Computed values

- C10H22N4O10 in C2: r2SCAN+rVV10 shifted to the HSE06 gap long-wavelength refractive index 1.65, ε_∞ 2.72, refractive index at 589 nm 1.68, birefringence in the long-wavelength limit 0.176, birefringence at 589 nm 0.200, Abbe coefficient 28
- Cu2AgAu in Fm-3m: DFT (r2SCAN) D(E_F) with spin-orbit interaction 0.28 per eV per atom
- Ti4Mo3Rh in Pmmm: DFT (r2SCAN) unscreened free-carrier plasma energy ħω_p 5.98 eV, minimum unscreened plasma energy over polarizations 4.86 eV, lowest plasmon energy 10.95 eV, −ε′/ε″ (633 nm) 0.17, solar absorptance α_s (opaque) 34 %, luminous transmittance T_lum for a 10 nm thin film 20 %
- strontium azide in Fddd: DFT (r2SCAN) stiffness matrix element C11 87.2 GPa, stiffness matrix element C12 46.2 GPa, stiffness matrix element C13 24.0 GPa, stiffness matrix element C22 82.3 GPa, stiffness matrix element C23 28.6 GPa, stiffness matrix element C33 45.3 GPa
- ZnFeSnF6 in C2: r2SCAN+U hole effective mass along a direction 8° from [10−1] 21 m0, effective hole mass parallel to b 35 m0
- Ni3Rh3Cu in P63/m: DFT (r2SCAN) mean Bader charge on nickel atoms 0.11 e, mean Bader charge on rhodium atoms -0.17 e, mean Bader charge on copper atoms 0.17 e
- Ni2IrSe4 in Imma: DFT (r2SCAN) N_3d(E_F) of Ni in states/(eV·Ni atom) 0.64, N_5d(E_F) of Ir in states/(eV·Ir atom) 0.52, N_4p(E_F) of Se in states/(eV·Se atom) 0.47
- C9H11BBrF4FeO2Sb in P-1, 121Sb nuclear gamma resonance (NGR) spectrum: r2SCAN+rVV10 isomeric shift of Sb referred to InSb 1.02 mm/s, Sb quadrupole coupling constant -22.42 mm/s, V_zz(Sb) 51.1 ×10²¹ V/m², quadrupole asymmetry parameter for antimony 0.32
- PaIr3 in Pm-3m: DFT (r2SCAN) bulk elastic modulus 275 GPa
- Ca3IrC4 in C2/m: DFT (r2SCAN) shear modulus 31.6 GPa, E-modulus 83.0 GPa, Poisson's ratio 0.31, crystallographic density D_x 4.64 g/cm3, hydrostatic bulk modulus 72.2 GPa, A^U 3.0
- La2YSnN in P4/mmm: r2SCAN+rVV10 avg. Im ε_inter for λ from 800 to 2500 nm 19
- LiInBr4 in P-42c: r2SCAN+rVV10 shifted to the HSE06 gap long-wavelength refractive index 1.83, ε_∞ 3.35, refractive index at 589 nm 1.88, birefringence in the long-wavelength limit 0.001, birefringence at 589 nm 0.002, Abbe coefficient 24